Li2VF6 (R-3) by r2SCAN+rVV10 (remark: the magnetic order is undecided) => net spin moment 0.11 μ_B/atom
Ti$_6$Sn$_4$W$_3$MoO$_{32}$ (#1) by r2SCAN meta-GGA => shear modulus μ 31 GPa, Young's modulus 82 GPa
Sc$_5$Zr$_5$N$_4$ (#164) by DFT (PBEsol) => formation energy from the elements -1.19 eV/atom
X2-scandium monosilicate (#15) by r2SCAN meta-GGA => B$_0$ 134 GPa
(001) Ti$_2$ZnN surface (#12) by r2SCAN meta-GGA => E$_{surf}$ 1.36 J/m²
Sc$_3$BO$_6$ (#62) by HSE06 hybrid DFT => theoretical energy gap 6.10 eV
AgScZrTiTe6 (P312) by r2SCAN meta-GGA => V/N 30.1 Å³/atom
Sr3GeTe (Pnma) by r2SCAN+rVV10 => shear modulus μ 11 GPa, Young's modulus 29 GPa